Computed values

crystal  system  method  remark  XPS chemical shift of Hf 4f7/2 from the substrate component [eV]
pristine monoclinic HfO2(001)  surface Hf atom (bonded to 5 O, and to Cl of the adsorbate; 0.9 Å below the adsorbate-free surface's top heavy atom; Hf-O 1.93 to 2.18 Å, Hf-adsorbate Cl 2.79 Å) beside reacted Si2Cl6 (split into Cl4Si2 (on O) and 2 × Cl (on Hf)), coverage 0.95 × 10¹⁴ cm⁻²  HSE06 ΔSCF on r²SCAN+rVV10 geometries  its lab check passed, but had no case like this; the surface is metastable, as it has a lower form; other products may be lower; less sure for a transition metal in a compound  0.19